Calculations on the gas-phase reaction AsH2(OEt) → AsH + EtOH with PBE0-D3(BJ) yield an imaginary frequency of the transition state (absolute value) of 1506 1/cm, a length of the As-H bond being cleaved at the first-order saddle point of 1.663 angstrom, a length of the As-O bond being cleaved at the first-order saddle point of 2.010 angstrom and a transition-state O-H bond length (bond being formed) of 1.268 angstrom.

With PBE0-D3(BJ), we obtain for the gas-phase reaction GaMe3 + H2O → GaMe2(OH) + CH4 an imaginary frequency of the transition state (absolute value) of 1320 1/cm, a length of the O-H bond being cleaved at the first-order saddle point of 1.229 angstrom, a length of the Ga-C bond being cleaved at the first-order saddle point of 2.220 angstrom, a transition-state C-H bond length (bond being formed) of 1.426 angstrom and a transition-state Ga-O bond length (bond being formed) of 2.008 angstrom.

Calculations on the gas-phase reaction GeMe4 + H2O → GeMe3(OH) + CH4 with PBE0-D3(BJ) yield an imaginary frequency of the transition state (absolute value) of 1266 1/cm, a length of the O-H bond being cleaved at the first-order saddle point of 1.166 angstrom, a length of the Ge-C bond being cleaved at the first-order saddle point of 2.436 angstrom, a transition-state C-H bond length (bond being formed) of 1.435 angstrom and a transition-state Ge-O bond length (bond being formed) of 2.113 angstrom.

With PBE0-D3(BJ), we obtain for the gas-phase reaction Al(OMe)3 + H2S → Al(OMe)2(SH) + MeOH an imaginary frequency of the transition state (absolute value) of 660 1/cm, a length of the S-H bond being cleaved at the first-order saddle point of 1.512 angstrom, a length of the Al-O bond being cleaved at the first-order saddle point of 1.781 angstrom, a transition-state O-H bond length (bond being formed) of 1.407 angstrom and a transition-state Al-S bond length (bond being formed) of 2.445 angstrom.

Calculations on the gas-phase reaction PbH4 → PbH2 + H2 with PBE0-D3(BJ) yield an imaginary frequency of the transition state (absolute value) of 1194 1/cm, a shortest Pb-H distance in the transition state (breaking bond) of 1.758 Å, a longest Pb-H distance in the transition state (breaking bond) of 1.954 Å and a TS H-H distance (new bond) of 1.527 angstrom.

With PBE0-D3(BJ), we obtain for the gas-phase reaction TaO(OiPr)3 → Ta(O)H(OiPr)2 + Me2CO an imaginary frequency of the transition state (absolute value) of 148 1/cm, a length of the C-H bond being cleaved at the first-order saddle point of 2.064 angstrom, a length of the Ta-O bond being cleaved at the first-order saddle point of 2.243 angstrom and a transition-state Ta-H bond length (bond being formed) of 1.847 angstrom.

With PBE0-D3(BJ), we obtain for the gas-phase reaction Sc(nPr)3 → ScH(nPr)2 + propene an imaginary frequency of the transition state (absolute value) of 345 1/cm, a length of the C-H bond being cleaved at the first-order saddle point of 1.981 angstrom, a length of the Sc-C bond being cleaved at the first-order saddle point of 2.400 angstrom and a transition-state Sc-H bond length (bond being formed) of 1.883 angstrom.

Calculations on the gas-phase reaction Zr(MeCp)(OiPr)3 → Zr(MeCp)(OH)(OiPr)2 + propene with PBE0-D3(BJ) yield an imaginary frequency of the transition state (absolute value) of 1844 1/cm, a length of the C-H bond being cleaved at the first-order saddle point of 1.320 angstrom, a length of the O-C bond being cleaved at the first-order saddle point of 2.007 angstrom and a transition-state O-H bond length (bond being formed) of 1.330 angstrom.